[rSCAN] AuAg3In4 (P3m1, no. 156): N(E) within ~0.2 eV of EF = 0.295 states/eV per atom
[PET-OMat-S (machine-learned potential)] Hf4Zn3 (P6/mmm, no. 191): G_VRH = 46.82 GPa, Young's modulus (Voigt–Reuss–Hill average) = 121.8 GPa, C11 = 171.1 GPa, C12 = 78.74 GPa, C13 = 59.75 GPa, C33 = 179.8 GPa